Calculated properties

When Zn at an interstitial site (Zn_i) in MgO (magnesium oxide) (neutral, 1e20 defects/cm³) is calculated with HSE06 (partly with r2SCAN force constants) + T-matrix and Boltzmann transport (remark: the same calculation in r2SCAN missed its lab check), the lattice thermal conductivity at 300 K with defect scattering from force-constant changes only (defect mass neglected) is 31.3 W/(m·K).
We ran DFT-PBEsol on the band of the antisymmetric Si-N stretch of N bonded to two C and Si (mixed with the symmetric N-C stretch of CH3 bonded to N; one mode per cell) at the reacting site after the step O-SiMe3* + SiH(NMe2)3 → O-SiH(NMe2)2* + SiMe3(NMe2) (earlier: SiMe3(NMe2) binds at O-H and loses NMe2 as HNMe2) on SiO2(101) (α-cristobalite, 4.9 single silanols/nm²) (1.6 nm² cell) (remark: not checked against measurements; the product may have lower forms; less sure, as it couples to atoms that were held) and found that its absolute IR intensity A per cell (E-field perpendicular to the surface) is 0.0 km/mol.
We ran DFT-r2SCAN on a Si dangling bond with threefold C back-bonding near the nitrided SiO2/4H-SiC interfaces on the polar c-plane faces (0.7 Å into the 4H-SiC from interface 1, the Si face, (0001), of 4H-SiC against nitrided SiO2, total charge +1, reaction: Si-H → bare Si + H on a nearby anion) (remark: one path at one site in one model; the same calculation in HSE06 missed its lab check) and found that its energy of the transition state relative to the neutral passivated site alone and a hole at the valence edge of 4H-SiC is 1.65 eV and its energy of the final state relative to the neutral passivated site alone and a hole at the valence edge of 4H-SiC is 0.83 eV.
We ran r2SCAN+rVV10 on NF3 on chlorinated monoclinic HfO2(-111) with 2.3 terminal and 6.9 bridging Cl per nm² (coverage 0.76 per nm², intact) (remark: not checked against measurements) and found that its adsorption energy E_ads (negative = exothermic) is -0.22 eV.
We ran PBE0-D3(BJ) on r2SCAN+rVV10 geometries on one NO molecule in porous organosilica glass (SiCOH) with Me/Si = 2/3 (simulation cell: Si27C18O45H54) (remark: not checked against measurements; the glass is a bond-switching model; the search can miss sites where the gas takes an electron or reacts) and found that its median over 5 cells of the minimum solution energy (relative to the free gas, negative if bound) is -0.20 eV.
When the band of the antisymmetric C-H stretch of CH3 bonded to N (mixed with the antisymmetric C-H stretch of CH3 bonded to C; the higher in wavenumber of 2 such; one mode per cell) at the reacting site after the step Si-H* + Hf(NEtMe)4 → Si-Hf(NEtMe)3* + HNEtMe on Si0.5Ge0.5(100)-(2×1), with one H on each dimer atom (1.2 nm² cell) is calculated with r2SCAN+rVV10 (remark: not checked against measurements; one random arrangement of the alloy; the product may have lower forms), the absolute IR intensity A per cell (E-field perpendicular to the surface) is 0.7 km/mol.
We ran r2SCAN on PBEsol geometries on Nb on W's site at the 1/2⟨111⟩ 71° mixed dislocation in W (space group Im-3m) (Burgers vector 1/2⟨111⟩, line along ⟨111⟩, glide plane (110), one defect per 8.2 Å of line) (remark: this method missed its lab check) and found that its binding energy to the dislocation (positive = attractive) is 0.37 eV.
We ran ωB97X-D3(BJ) on the product-complex minimum on the gas-phase potential energy surface for the protolysis IrF6 + PH3 → Ir(PH2)F5 + HF (quartet) and found that its ΔS(298 K, 1 bar) relative to separated reactants is -108.8 J/(mol K), its Hirshfeld partial charge summed over the first reactant's atoms is -0.54 e and its net spin population on the first reactant fragment is 2.15.
We ran DFT-r2SCAN on germanium-doped o-Hf0.75Zr0.25O2 (Pbcn), dopant content 6.25% of cation sites (stress-free, one quasi-random Hf23Zr7Ge2O64 cell) (remark: not checked against measurements) and found that its E − E_Pca2_1 is 1.0 meV per formula unit.
When a Se vacancy with added 2 F near the interface of amorphous Al2O3 on monolayer WSe2 (1.6 Å into the monolayer WSe2 from interface 1) is calculated with HSE06+D3(BJ) (remark: one site in one model), the total spin magnetisation in charge state -1 is 1 μB and the largest Hirshfeld-projected spin on any one atom, an W atom, charge state -1 is 0.78 μB.
We ran rev-vdW-DF2 on bismuth cluster (n = 6) on a monolayer WS2 support (lowest form found, unreacted with the surface) (remark: the same calculation in r2SCAN+rVV10 missed its lab check) and found that its average adatom–adatom binding energy per atom of the cluster, isolated-adatom reference (positive = attractive) is 2.04 eV, its dissociation energy for loss of one atom as an isolated adatom is 2.46 eV, its average binding energy per atom of the supported cluster, free-atom reference (positive = bound) is 2.37 eV, its binding energy relative to separate adsorbed clusters of 4 and 2 atoms (positive if bound) is 1.23 eV and its binding energy relative to separate adsorbed clusters of 3 and 3 atoms (positive if bound) is 2.37 eV.
When cleavage through a sheet of Al on Ga sites in the (10-10) plane of GaN (space group P63mc) (wurtzite structure, 1.51 Al per nm² or 1 per 4 primitive cells of the plane, neutral cell, cut between atomic planes 1.84 Å apart, with Ga and N outermost on both sides) is calculated with DFT-r2SCAN, the decohesion stress at 0.25 Å opening without atomic relaxation is 32.8 GPa, the decohesion stress at 0.45 Å opening without atomic relaxation is 37.8 GPa, the decohesion stress at 0.65 Å opening without atomic relaxation is 35.6 GPa, the decohesion stress at 0.9 Å opening without atomic relaxation is 29.0 GPa, the decohesion stress at 1.4 Å opening without atomic relaxation is 15.5 GPa and the decohesion stress at 2.2 Å opening without atomic relaxation is 4.74 GPa.
When an S atom (in F2S; bonded to 2 F, and to Ni of the surface) of reacted SF4 (split into F2S (on Ni) and 2 × F (on Si)) on bare NiSi(010), in the setting Pnma, whose b is the shortest axis (coverage 0.89 per nm²) is calculated with PBEsol ΔSCF on r2SCAN+rVV10 geometries (remark: its lab check passed, but had no case like this; the thin slab distorts; the surface is metastable, as it has a lower form; other products may be lower), the BE(S 2p3/2) relative to the Fermi edge with single-line experimental calibration is 164.82 eV.
When the first transition state in the aqueous cleavage of the Sn-N bond of SnF3-NHSn(OH)3 (a cluster model of the oxidised surface of a nitride of Sn) by H2O2 (keeping its O-O bond) (3 further explicit waters, etchant at 1 mol/L, a path on which the metal first binds the new group; at this point: Sn-O forms) is calculated with B3LYP-D4/C-PCM, the distance between the central Sn and the leaving N is 2.105 Å, the abs(ν_imag) is 63 cm-1, the bond-forming Sn–O distance is 2.950 Å and the attack angle relative to the bond to the leaving group is 72 deg.
We ran HISS on vanadium at the Ti position in anatase titanium dioxide (space group I41/amd, No. 141) (net spin 1 μB at charge 0 and 2 μB at charge -1) (remark: this method missed its lab check) and found that its acceptor level (0/-) above E_v is 3.15 eV and its acceptor level (0/-) below E_c is 1.32 eV.
When C migration by the interstitial mechanism in Zr (space group P63/mmc) is calculated with RPBE on rescaled r2SCAN geometries (remark: the same calculation in r2SCAN missed its lab check on diffusivities), the activation energy for migration in the (001) plane neglecting zero-point energy is 2.15 eV and the migration energy E_m within the (001) plane including r2SCAN ZPE is 2.11 eV.